Computed values

## Al3AuCu2Zr3 (space group P-62m, no. 189)
vdW-DF-cx results
DOS near EF (about ±0.2 eV): 0.380 states/eV per atom

## CuLuGe (space group P6_3/mmc, no. 194), on the lattice of LuCuSi
PBEsol+D3(BJ) results
DOS near EF (about ±0.2 eV): 0.376 states/eV per atom

## Zn2PdLaCa (space group Imm2, no. 44), +2.4% biaxial strain in the (100) plane
PBEsol results
DOS near EF (about ±0.2 eV): 0.706 states/eV per atom
strain energy: 7.477 meV/atom
mean in-plane stress σ∥ (positive = tensile): 2.149 GPa

## Ti2CS (space group R3m)
HSE06 results
remark: doubtful: the average over energy may be far from the value at the Fermi level itself, and can even change the other way
DOS near EF (about ±0.2 eV): 0.115 states/eV per atom

## Sn2CaSb (space group P4/mmm, no. 123), -4.5% biaxial strain in the (001) plane, other dimensions held
PBEsol results
DOS near EF (about ±0.2 eV): 0.465 states/eV per atom
mean in-plane stress σ∥ (positive = tensile): -7.221 GPa

## Cu5Pd (space group P-62m, no. 189), on the lattice of PdZn5
PBEsol results
DOS near EF (about ±0.2 eV): 0.383 states/eV per atom
directionally averaged bare plasma frequency: 6.846 eV
ħω_p,ab: 7.008 eV
ωp ∥ c: 6.509 eV
ρ0λ averaged over transport directions: 8.562 10⁻¹⁶ Ω m²
basal-plane ρλ: 8.147 10⁻¹⁶ Ω m²

## FeMn3B2 (space group Fmm2), -1% biaxial strain in the (001) plane
rMS-RPBEl results
DOS near EF (about ±0.2 eV): 0.830 states/eV per atom
strain energy: 2.574 meV/atom
mean in-plane stress σ∥ (positive = tensile): -5.066 GPa

## BaSnZnSb2 (space group Cmc21)
r²SCAN+SOC results
DOS near EF (about ±0.2 eV): 0.085 states/eV per atom

## Sc2NO (space group R-3m, no. 166)
MS2 results
DOS near EF (about ±0.2 eV): 0.268 states/eV per atom
average Fermi velocity: 6.850 10⁵ m/s

## In3CdBa (space group I4mm, no. 107)
PBEsol results
DOS near EF (about ±0.2 eV): 0.384 states/eV per atom
GH: 18.78 GPa
Young's modulus (Voigt–Reuss–Hill average): 49.00 GPa
elastic tensor component C11: 58.42 GPa
elastic tensor component C12: 23.83 GPa
elastic tensor component C13: 38.27 GPa

## VGeAs (space group I4mm, no. 107)
r2SCAN results
DOS near EF (about ±0.2 eV): 0.510 states/eV per atom
average Fermi velocity: 3.314 10⁵ m/s

## Nb2RuCu (space group P4/mmm)
r2SCAN results
DOS near EF (about ±0.2 eV): 0.772 states/eV per atom
average Fermi velocity: 5.014 10⁵ m/s

## SnCuS3 (space group R-3, no. 148), -2.25% uniaxial strain along [0001]
LDA results
DOS near EF (about ±0.2 eV): 0.755 states/eV per atom

## CoYSi (space group P4/nmm, no. 129)
vdW-DF results
DOS near EF (about ±0.2 eV): 0.897 states/eV per atom
spin polarization near EF: 17.32 %
largest on-site spin moment: 0.130 Bohr magnetons

## SnPd3Se5 (space group R3, no. 146)
r2SCAN results
DOS near EF (about ±0.2 eV): 0.391 states/eV per atom
GH: 19.49 GPa
Young's modulus (Voigt–Reuss–Hill average): 52.78 GPa
elastic tensor component C11: 94.55 GPa
elastic tensor component C12: 50.33 GPa
elastic tensor component C13: 44.71 GPa

## Al2ZrSi (space group I4/mmm, no. 139)
HISS+SOC results
DOS near EF (about ±0.2 eV): 0.325 states/eV per atom
average Fermi velocity: 6.321 10⁵ m/s

## In2ZnLaMg (space group I4mm, no. 107)
PBEsol results
DOS near EF (about ±0.2 eV): 0.297 states/eV per atom
GH: 32.39 GPa
Young's modulus (Voigt–Reuss–Hill average): 81.56 GPa
elastic tensor component C11: 90.96 GPa
elastic tensor component C12: 33.48 GPa
elastic tensor component C13: 45.20 GPa

## MgNi2IrB (space group P4/mmm, no. 123), on the lattice of IrNi2InB
r2SCAN results
DOS near EF (about ±0.2 eV): 0.203 states/eV per atom
largest on-site spin moment: 0.000 Bohr magnetons

## Ti2TaCd (space group Fm-3m)
rev-vdW-DF2 results
DOS near EF (about ±0.2 eV): 1.176 states/eV per atom
average Fermi velocity: 2.569 10⁵ m/s

## Al2NiCo (space group P4/mmm, no. 123)
r²SCAN+rVV10 results
DOS near EF (about ±0.2 eV): 0.520 states/eV per atom
average Fermi velocity: 3.802 10⁵ m/s

## Li2AuHf (space group F-43m, no. 216), on the lattice of HfAuZn2
LDA results
DOS near EF (about ±0.2 eV): 1.151 states/eV per atom
average Fermi velocity: 1.504 10⁵ m/s

## WHfSSe3 (space group P3m1, no. 156)
rVV10 results
DOS near EF (about ±0.2 eV): 0.240 states/eV per atom
GH: 22.51 GPa
Young's modulus (Voigt–Reuss–Hill average): 58.10 GPa
elastic tensor component C11: 140.9 GPa
elastic tensor component C12: 51.58 GPa
elastic tensor component C13: 11.62 GPa

## Ni4PdMn (space group F-43m, no. 216)
HISS results
DOS near EF (about ±0.2 eV): 0.405 states/eV per atom
largest on-site spin moment: 4.461 Bohr magnetons

## InZrSc (space group I4mm, no. 107)
PBEsol+SOC results
DOS near EF (about ±0.2 eV): 0.723 states/eV per atom
average Fermi velocity: 3.295 10⁵ m/s